We ran DD-PBE0 on HSE06 geometries on the Ti–Cl complex (Ti_{Si}–Cl_{C}) in 4H-SiC (P6_3mc) (4H polytype, charge +1, spin 1, on the quasi-cubic site of C and the quasi-cubic site of Si, about Cs symmetry, nucleus: C with 4 Si at 1.86 to 1.89 Å, 6.72 Å from the atom with the most spin, mean of 2 alike) (remark: the ground state is unsure) and found that its A_iso(¹³C) is 18.3 MHz, its ¹³C anisotropic hyperfine parameter b (A∥ = a + 2b) is 0.62 MHz and its ∫(ρ↑ − ρ↓) dV over the atom's Voronoi cell is 0.016 electrons. When the Sn–Be complex (Sn_{C}–Be_{C}) in diamond (C) (charge +1, spin 1/2, about Cs symmetry, nucleus: C with 4 C at 1.53 to 1.55 Å, 2.36 Å from the atom with the most spin, mean of 2 alike) is calculated with DD-PBE0 on HSE06 geometries, the A_iso(¹³C) is 8.28 MHz, the ¹³C anisotropic hyperfine parameter b (A∥ = a + 2b) is 2.65 MHz and the ∫(ρ↑ − ρ↓) dV over the atom's Voronoi cell is 0.018 electrons.